Computed values

According to LDA, La2PtSe (space group R-3m, no. 166) (remark: doubtful) has an average Fermi velocity of 2.929 10⁵ m/s.

According to PBEsol, L12 Pt3Ag (space group Pm-3m, no. 221) ([001] axis strained uniaxially by +0.8%) has an average Fermi velocity of 4.311 10⁵ m/s, an energy difference ΔE with respect to the unstrained lattice of 0.363 meV atom⁻¹ and a σ_uniaxial (tensile > 0) of 0.977 GPa.

According to HSE12s+SOC, ZrZnPb2 (space group P4/mmm) (at 1.5 GPa) (remark: doubtful) has an average Fermi velocity of 6.153 10⁵ m/s.

According to HSE06, indium (space group Cmcm, no. 63) (remark: doubtful) has an average Fermi velocity of 15.00 10⁵ m/s.

According to PBEsol, Zr2TiAu (space group P4/mmm) (+1.6% biaxial strain in the (100) plane) (remark: doubtful) has an average Fermi velocity of 2.515 10⁵ m/s.

According to PBEsol, CaAg2In (space group P4/mmm, no. 123) (remark: doubtful) has an average Fermi velocity of 7.495 10⁵ m/s.

According to HSE06, Si2Al (space group P4/mmm) (on the lattice of Ga2Al) (remark: doubtful) has an average Fermi velocity of 12.01 10⁵ m/s.

According to r2SCAN+SOC, Sc2RuPd (space group P4/mmm, no. 123) (using the Sc2RuNi cell parameters) (remark: doubtful) has an average Fermi velocity of 5.287 10⁵ m/s.

At the PBEsol level, Y2InP (space group R-3m, no. 166) shows an average Fermi velocity of 4.625 10⁵ m/s, a VRH shear modulus G of 31.62 GPa, a VRH Young's modulus of 81.55 GPa, an elastic modulus C11 of 116.9 GPa, an elastic modulus C12 of 34.15 GPa and an elastic modulus C13 of 45.67 GPa.

At the HISS level, Pd2InAl (space group P4/mmm) (remark: doubtful) shows an average Fermi velocity of 10.41 10⁵ m/s.

According to HSE06, AgAl (space group I41/amd, no. 141) (using the AgIn cell parameters) (remark: doubtful) has an average Fermi velocity of 9.972 10⁵ m/s.

According to rSCAN, ordered Ta0.5Nb0.5Mo (space group Fm-3m, no. 225) has an average Fermi velocity of 7.598 10⁵ m/s and a relative energy vs. the P4/mmm polymorph of 2.67 meV atom⁻¹.

At the PBEsol level, Sr2Sc (space group I4/mmm, no. 139) shows an average Fermi velocity of 1.325 10⁵ m/s, a VRH shear modulus G of 10.68 GPa, a VRH Young's modulus of 26.90 GPa, an elastic modulus C11 of 32.81 GPa, an elastic modulus C12 of 11.16 GPa and an elastic modulus C13 of 15.91 GPa.

According to LDA, CdSbP (space group P3m1, no. 156) (remark: doubtful) has an average Fermi velocity of 7.395 10⁵ m/s.

According to PBEsol, LaYNiCu (space group Amm2, no. 38) (remark: doubtful) has an average Fermi velocity of 2.998 10⁵ m/s.

At the LDA level, BaSrCuZn (space group R3m, no. 160) (using the BaSrPtZn cell parameters) (remark: doubtful) shows an average Fermi velocity of 4.373 10⁵ m/s.

According to TM, MoGe (space group Pm-3m) (on the lattice of MoSi) (remark: doubtful) has an average Fermi velocity of 4.302 10⁵ m/s.

According to rev-vdW-DF2, Sc2AgGa (space group P4/mmm, no. 123) (remark: doubtful) has an average Fermi velocity of 2.693 10⁵ m/s.

According to OFR2, L12 TiPd3 (space group Pm-3m) has an average Fermi velocity of 2.235 10⁵ m/s.

According to HSE06, CaZnLaAg (space group P4mm, no. 99) (remark: doubtful) has an average Fermi velocity of 4.036 10⁵ m/s.

According to HISS, Ba3La (space group P-6m2) (on the lattice of Ba3Sr) (remark: doubtful) has an average Fermi velocity of 1.340 10⁵ m/s.

According to HSE03, Sn2CuIn (space group P4/mmm, no. 123) (using the Ag2CuIn cell parameters) (remark: doubtful) has an average Fermi velocity of 10.72 10⁵ m/s.

At the r2SCAN level, MgScPdSn (space group F-43m) (remark: doubtful) shows an average Fermi velocity of 6.203 10⁵ m/s.

According to LDA (VWN), Y2PdAg (space group P4/mmm, no. 123) has an average Fermi velocity of 5.495 10⁵ m/s.